r²SCAN+rVV10 run on C3H7N4Cl [C2/c] finished: average Bader volume per C atom = 10.0 Å3, average Bader volume per H atom = 4.0 Å3, average Bader volume per N atom = 12.4 Å3, average Bader volume per Cl atom = 32.8 Å3
r²SCAN run on Zn6HfY2 [P6/mmm] finished: maximum ρλ over the transport axes = 22.2 ×10⁻¹⁶ Ω m², degree of transport spin polarisation = -11 %
r²SCAN run on ZnLa2O2 [I4/mmm] finished: shear modulus = 21.9 GPa, Young's modulus E = 58.4 GPa, Poisson ratio (ν) = 0.33, calculated density = 5.69 g/cm3, bulk modulus (K) = 55.8 GPa, A_U = 3.7
r²SCAN+rVV10 run on C4H6N11NaO2 [C2/c] finished: energy offset between the first and second valence bands = 0.69 eV
r²SCAN+rVV10 run on InSnBi2 [P4/mmm] finished: imaginary dielectric function ε_2 (interband only) at 0.5 eV = 124, imaginary dielectric function ε_2 (interband only) at 0.75 eV = 62, imaginary dielectric function ε_2 (interband only) at 1 eV = 39, imaginary dielectric function ε_2 (interband only) at 1.25 eV = 39, imaginary dielectric function ε_2 (interband only) at 1.5 eV = 35, imaginary dielectric function ε_2 (interband only) at 2 eV = 24
r²SCAN run on In2Ti [Cmmm] finished: optical reflectivity R at 450 nm = 50 %, optical reflectivity R at 550 nm = 51 %, optical reflectivity R at 633 nm = 53 %, optical reflectivity R at 650 nm = 54 %
r²SCAN run on VAgO3 [P2_1/m] finished: m*_DOS (electrons) = 1.7 m₀, effective conduction band density of states (300 K) = 5.4e+19 per cm³, gap to the next-higher conduction band = 0.58 eV, hole effective mass m_p* = 2.8 m₀, density of states effective mass of holes = 3.6 m₀, hole effective density of states (Nv) at 300 K = 1.7e+20 per cm³
r²SCAN run on Ga2FeTi [P4/mmm] finished: net magnetic moment μ = 0.00 μB per atom
r²SCAN run on SnGa2Pt7 [I4/mmm] finished: imaginary dielectric function ε_2 (interband only) at 0.5 eV = 33, imaginary dielectric function ε_2 (interband only) at 0.75 eV = 65, imaginary dielectric function ε_2 (interband only) at 1 eV = 53, imaginary dielectric function ε_2 (interband only) at 1.25 eV = 43, imaginary dielectric function ε_2 (interband only) at 1.5 eV = 47, imaginary dielectric function ε_2 (interband only) at 2 eV = 26
r²SCAN run on Sr10O25P6 [P3] finished: m*_DOS (electrons) = 0.94 m₀, effective conduction band density of states (300 K) = 2.3e+19 per cm³, gap to the next-higher conduction band = 1.81 eV, hole effective mass m_p* = 37 m₀, density of states effective mass of holes = 22 m₀, hole effective density of states (Nv) at 300 K = 2.5e+21 per cm³
r²SCAN run on Ga3CuSc4 [R-3m] finished: imaginary dielectric function ε_2 (interband only) at 3 eV = 15, imaginary dielectric function ε_2 (interband only) at 5 eV = 8.9
r²SCAN run on BiMg4 [I4/m] finished: Drude plasma frequency = 6.09 eV, v_F,rms = 10.4 ×10⁵ m/s, ρλ = 14.4 ×10⁻¹⁶ Ω m², plasma frequency along the direction where it is lowest = 6.08 eV, largest principal plasma frequency = 6.10 eV, ρ_0λ along the best axis = 14.3 ×10⁻¹⁶ Ω m²
r²SCAN run on Ru3CoZr4 [P4/mmm] finished: orbital-resolved DOS at E_F for Zr 4d (eV⁻¹ per Zr atom) = 0.40, orbital-resolved DOS at E_F for Co 3d (eV⁻¹ per Co atom) = 0.24, orbital-resolved DOS at E_F for Ru 4d (eV⁻¹ per Ru atom) = 0.20
r²SCAN run on normal spinel TiMg2O4 finished: Mg-site V_zz = 0.28 ×10²¹ V/m², η_Q(Mg) = 0.00, modulus of the magnesium nuclear quadrupole coupling e²Qq/h = 1.36 MHz, highest Mg NQR frequency = 0.409 MHz, Ti-site V_zz = 0.00 ×10²¹ V/m², O-site V_zz = 2.45 ×10²¹ V/m²
HSE run on C10H12N4O4 [P2_1] finished: calculated electronic band gap = 4.76 eV
r²SCAN run on AuRhSc2 [P4/mmm] finished: ħω_p (intraband, unscreened) = 6.28 eV, smallest principal Drude plasma energy ħω_p = 5.41 eV, lowest plasmon energy ħω_pl = 12.01 eV, plasmonic quality factor −ε_1/ε_2 at 633 nm = 0.37, percentage of solar radiation absorbed by an opaque slab = 39 %, daylight transmittance of a 10 nm film = 50 %